Calculated properties

1. Ni$_{4}$YGe (Cmmm): LDA volume per atom 13.1 Å3/atom
2. Zr$_{3}$HfS$_{8}$ (Pm): rVV10 volume per atom 23.3 Å3/atom
3. Ta$_{5}$ZrC$_{6}$ (P$\bar{3}$m1): rSCAN volume per atom 11.3 Å3/atom
4. Zr2C (P-3m1): HSE06 volume per atom 17.3 Å3/atom
5. Ti$_{3}$Si (Pm$\bar{3}$n): PET-OMat-S (machine-learned potential) volume per atom 15.5 Å3/atom
6. TiNb$_{3}$CN$_{2}$ (Immm): MACE-MPA-0 (machine-learned potential) volume per atom 11.9 Å3/atom
7. AlGaInAs$_{3}$ (Imm2): PBEsol volume per atom 24.5 Å3/atom
8. Ga$_{2}$Ca$_{3}$O$_{6}$ (I4/mmm), at a pressure of 9 GPa: MS-PBEl volume per atom 11.9 Å3/atom
9. Al$_{3}$Ga$_{2}$N$_{5}$ (R3m): SG4 volume per atom 10.8 Å3/atom
10. Sc2In2YN5 (R3m): r2SCAN volume per atom 12.5 Å3/atom
11. Ga$_{2}$Zn$_{2}$S$_{5}$ (P$\bar{3}$m1): r2SCAN+D3(BJ) volume per atom 19.1 Å3/atom
12. TlAlK$_{2}$Te$_{4}$ (I$\bar{4}$2m): HISS volume per atom 34.2 Å3/atom